Simulation summary

Q: What does DFT-HSE06 give for RaTm2O4 (Cmcm, no. 63) (remark: 4f levels left out)?
A: The theoretical VBM–CBM gap is 4.4 eV.

Task: estimate the DFT-HSE06 result for Ca7Ni12MnO32 (Cm, no. 8).
Answer: theoretical VBM–CBM gap 1.9 eV

Q: What does DFT-HSE06 give for GdScO2 (R-3m, no. 166)?
A: The theoretical VBM–CBM gap is 0.0 eV.

Task: estimate the r2SCANh result for ordered Sn0.875Ge0.125O2 (C2, no. 5).
Answer: theoretical VBM–CBM gap 3.0 eV

Q: What does GW (G0W0 from r2SCAN) give for Ca11Al14O32 (C2, no. 5)?
A: The theoretical VBM–CBM gap is 6.1 eV.

Q: What does DFT-HSE06 give for BaLaCuSe3 (Pnma, no. 62)?
A: The theoretical VBM–CBM gap is 1.9 eV.

Q: What does DFT-r2SCAN give for BaMn2P2 (I4/mmm)?
A: The theoretical VBM–CBM gap is 0.5 eV.

Task: estimate the DFT-HSE06 result for Zn2SnSe4 (I-42m).
Answer: theoretical VBM–CBM gap 2.0 eV